Simulation summary

| formula | symmetry | system | method | remark | result |
|---|---|---|---|---|---|
| chalcopyrite-type zinc tin antimonide | - | (110) slab | RPBE | relaxed again to a volume 13% larger than its try's | Ead of O using RPBE 0.90 eV; RPBE Ead(CO) -0.03 eV; energy of adsorption of O minus that of CO using the Hammer–Hansen–Nørskov revised PBE (RPBE) functional 0.93 eV |
| rhombohedral Al₂SbSe | R3m | - | r2SCAN+D4 | - | incompressibility 34 GPa |
| rhombohedral GaCo₃Lu₂ | R3̄m | - | r2SCAN meta-GGA | - | theoretical density 10.56 g/cm3; cohesive energy Ec 4.61 eV per atom; DOS at EF 0.646 per eV per atom |
| Mg2RhCuSb2 | P-4m2 | neutral Cu vacancy, Cu-rich | r2SCAN meta-GGA | - | E_form 0.38 eV |
| orthorhombic RuY₃O₇ | C222₁ | - | r2SCAN meta-GGA | - | maximum local magnetic moment 1.56 Bohr magnetons; net magnetization 0.00 T; lowest energy among non-FM spin configurations, referenced to FM -15 meV per magnetic atom |
| triclinic Zn₂₀Ge₂Si₁₈AsN₃₉ | P1 | neutral vacancy on the zinc sublattice (V_{Zn}), under zinc-rich conditions | r2SCAN meta-GGA | - | E_form 1.76 eV |
| CsCo3Ge4 | R-3m | - | r2SCAN+rVV10 | - | formation enthalpy -0.06 eV per atom |
| HoGa2 | P6/mmm | (11-21) surface | r2SCAN meta-GGA | - | surface formation energy 1.39 J m-2 |
| monoclinic SnSrSe₂ | P2₁/c | (011) slab | r2SCAN+rVV10 | perhaps lowered by a distortion | surface formation energy 0.54 J m-2 |
| hexagonal IrCsO₃ | P6₃/mmc | - | HSE06 hybrid DFT | - | computed smallest direct band-gap energy Eg,dir 1.38 eV |
| cubic Zn₄Ni₁₂C₃ | Im3̄m | - | r2SCAN meta-GGA | - | incompressibility 205 GPa |
| rhombohedral Ti₃Cu₄O₈ | R3̄m | - | r2SCAN meta-GGA | - | incompressibility 145 GPa |
| K2Si3O7 | Cmc21 | - | r2SCAN meta-GGA | - | theoretical density 2.33 g/cm3; energy relative to competing phases 33 meV/atom; cohesive energy Ec 5.75 eV per atom |
| Lu2Ti3O7S2 | P21/m | - | r2SCAN meta-GGA | no self-trapped carrier was found | EST (electron) 0.00 eV |
| orthorhombic ordered Cd₀.₅Zn₀.₅Te | Pna2₁ | (210) slab | r2SCAN+rVV10 | - | surface formation energy 0.37 J m-2 |
| MgIn4As4Te | P-3m1 | (0001) surface | r2SCAN+rVV10 | - | surface formation energy 0.23 J m-2 |